DFT results

## LiNiSn (F-43m)
r2SCAN+rVV10 results
ρ_calc: 6.01 g/cm^3
decomposition energy (negative if stable): 208 meV/atom
E_coh: 3.46 eV/atom
DOS(EF): 0.53 per eV per atom

## Ag2Cd2InO12V3 (C2), without spin polarization
DFT-r2SCAN results
ρ_calc: 5.52 g/cm^3
E_coh: 4.83 eV/atom

## ordered Hf0.5Ti0.5Ru (Fm-3m)
DFT-r2SCAN results
ρ_calc: 11.35 g/cm^3
decomposition energy (negative if stable): 35 meV/atom
E_coh: 6.73 eV/atom
DOS(EF): 0.16 per eV per atom

## BaGe3O9Sr2 (P-1)
DFT-r2SCAN results
ρ_calc: 4.81 g/cm^3
decomposition energy (negative if stable): -11 meV/atom
E_coh: 5.35 eV/atom

## NiPd3Ge4 (P21/m)
DFT-r2SCAN results
ρ_calc: 8.97 g/cm^3
decomposition energy (negative if stable): 17 meV/atom
E_coh: 4.42 eV/atom
DOS(EF): 0.28 per eV per atom

## Nb3W5 (Im-3m)
DFT-r2SCAN results
ρ_calc: 15.04 g/cm^3
decomposition energy (negative if stable): 12 meV/atom
E_coh: 7.44 eV/atom
DOS(EF): 0.44 per eV per atom

## Hf4O13V2 (C2/c)
DFT-r2SCAN results
ρ_calc: 7.98 g/cm^3
decomposition energy (negative if stable): 61 meV/atom
E_coh: 7.05 eV/atom

## HfPd2Pt6 (Immm)
DFT-r2SCAN results
ρ_calc: 18.50 g/cm^3
E_coh: 5.95 eV/atom
DOS(EF): 0.965 per eV per atom